Q: What does HSE06-D3(BJ)//r2SCAN+rVV10 give for an inhibitor layer of butanethiol (bound by BuSH + NH2* → C4H9S* + NH3) on aminated m-HfO₂(001) with 3.8 bridging NH₂/nm² and 3.8 bridging OH/nm² (1.06 nm² of surface per supercell) (remark: r2SCAN+rVV10 missed its lab check on layers' densities and losses; the slab has a lower form)?
A: The saturation coverage (until sites run out or further molecules gain over 0.5 eV less than the first) is 3.8 molecules per nm².